First-principles data

Crystal & System & Method & Remark & Result \\
\hline
anatase-phase TiO2 in which 2 In and 1 W replace Ti atoms in a cell of 16 formula units & minimum-energy configuration among those examined, symmetry C2, at zero applied stress, ideal anatase axes ordered a ≤ b & LDA & not checked against measurements; includes local shifts around the defects & mean polar displacement of Ti along a 0.005 Å; mean polar displacement of Ti along b 0.005 Å; mean polar displacement of Ti along c 0.000 Å \\
the gas-phase oxidative addition Rh(C2H4)(acac) + GeH4 → RhH(C2H4)(GeH3)(acac) & acac: acetylacetonate & collision theory for hard spheres 5 Å across & not checked against measurements; no saddle was found, and the real rate may be far lower; may be far slower at low pressure & log10 of an upper bound on the rate constant in cm³ molecule⁻¹ s⁻¹ (100 °C, high-pressure limit) -9.5; log10 of an upper bound on the rate constant in cm³ molecule⁻¹ s⁻¹ (200 °C, high-pressure limit) -9.5; log10 of an upper bound on the rate constant in cm³ molecule⁻¹ s⁻¹ (300 °C, high-pressure limit) -9.4; log10 of an upper bound on the rate constant in cm³ molecule⁻¹ s⁻¹ (400 °C, high-pressure limit) -9.4 \\
a-InGaZnO4 obtained at a quenching rate of 270 K ps⁻¹ & O atom (neighbours Ga at 1.86 Å (which has 4 O), Zn at 2.05 Å (5 O), Ga at 2.06 Å (3 O), In at 2.36 Å (5 O); 2.63 Å from the defect) at an O vacancy (charge 0; the missing O was bonded to 2 In, 1 Ga and 1 Zn; nearest metals Ga at 1.5 Å, Zn at 2.2 Å, In at 2.3 Å, In at 2.8 Å and Ga at 3.3 Å) & r2SCAN with a full core hole & such values missed their lab check; a learned potential made the glass & shift of the onset of the O K-edge absorption (relative to the same atom without the defect) -0.05 eV; shift of the centroid of the O K-edge absorption (relative to the same atom without the defect) -0.29 eV \\
adsorbed PF3 on RhAl(110) (mixed Al/Rh termination, P precoverage 7.9 nm⁻²) & simulation cell of 1.01 nm² in the surface plane & optB88-vdW//rev-vdW-DF2 & the same calculation in rev-vdW-DF2 missed its lab check on clean surfaces; the layer has a lower arrangement that the search missed; the search may have missed a lower arrangement of the layer & adsorption energy (negative if bound) -0.48 eV \\
aqueous cleavage of the Sn-O bond of Sn(OH)3-OZn(OH)(H2O)2 (a cluster model of an oxide of In, Ga, Zn or Sn, such as IGZO or ITO) by H2O2 (keeping its O-O bond) & pathway with the entering group first bound to the metal, at 1 M etchant with 3 more explicit waters & ωB97M-V/C-PCM//B3LYP-D4 & this method missed its lab check; includes the metal's uptake of water; the metal may hold too few waters; forms with a further bridge, which can be much lower, were left out & Gibbs energy of the product complex relative to the separated reactants (25 °C) -76.4 kJ/mol \\
subsurface interstitial H under the Si/Ti-terminated C54-TiSi2(131) surface & a < b < c convention, 1.4 H nm⁻², most stable subsurface site at a depth of 2.15–4.3 Å & rev-vdW-DF2 & - & vibrational frequency of H in the fixed host (lowest of three modes) 564 cm⁻¹; vibrational frequency of H in the fixed host (middle of three modes) 1049 cm⁻¹; vibrational frequency of H in the fixed host (highest of three modes) 1444 cm⁻¹ \\
reaction Al(N(CH3)2)3* → Al(N(CH3)2)2* + N(CH3)2* on Al-terminated RuAl(100) precovered with 1.9 PF3 per nm² & simulation cell of 1.61 nm² in the surface plane & optB88-vdW//rev-vdW-DF2 & the same calculation in rev-vdW-DF2 missed its lab check on clean surfaces' barriers; only an estimate, as no saddle converged; a reactant or product has no intact minimum & energy of the transition state relative to the gas-phase reactant -2.19 eV; energy of the transition state less that on the clean surface, both relative to the gas 0.08 eV \\
interstitial H near the interface of GeO2 on Ge(111) & 2.2 Å into the amorphous GeO2 from interface 1, bonded to 1 O at charge +1, bonded to 1 O at charge -1 & HISS & one site in one model; one charge is only metastable; includes a wider rearrangement of the stack; the H stays a proton, with its electrons on the stack's own atoms; the same calculation in HSE06 missed its lab check & transition level above valence band of Ge (+1/-1) 0.94 eV \\